Simulation summary

Compound & Space group & Theory & Result \\
\hline
CuCoP2O7 & C2 & TASK & net spin moment 0.36 μB/atom \\
tetragonal MgMoO4 & I4_1/a, no. 88 & DFT-PBEsol & Voigt–Reuss–Hill shear modulus 20.48 GPa; isotropic Young's modulus in the Voigt–Reuss–Hill (VRH) scheme 57.64 GPa; ν_VRH 0.407; polycrystalline longitudinal sound velocity 5.262 km/s; transverse sound velocity v_t of the polycrystalline aggregate 2.080 km/s; θ_D from elastic constants 317.7 K \\